Task: estimate the B3LYP result for Cs2PbCl2At2 [I4/mmm].
Answer: calculated band gap 3.52 eV